Simulation summary

1. organosilicate glass (SiCOH) with CH3/Si = 1 (Si22C22O33H66 model), reaction Si-O + HF → Si-F + H-O of one molecule with one Si-O bond, at one 1.64 Å bond picked for a low transition state, with the attacked Si bonded to 2 O and 2 C, and the leaving O to 2 Si at an angle of 137° to the bond, in the product: r²SCAN+rVV10 (remark: the glass is a bond-switching model) Bader charge of the attacked Si 3.03 e, Bader charge of the leaving O -1.49 e, Bader charge of the molecule's F -0.86 e, Bader charge of the transferred H 0.67 e